First-principles data

Within rev-vdW-DF2, the loss of one H atom from adsorbed CH3C(O)CHC(CH2)O to the Ru(0001) surface, leaving CH2C(O)CHC(CH2)O* and H* is found to have a C-H distance in the transition state (breaking bond) of 1.44 Å, a magnitude of the transition state's imaginary frequency (rigid slab) of 803 cm-1, a net Bader charge on the adsorbate in the transition state of -1.03 e and a zero-point correction to the forward barrier of -0.12 eV.